Computed values

PbGa2O4 (Ama2) by G0W0 with spin-orbit coupling → calculated band gap 5.36 eV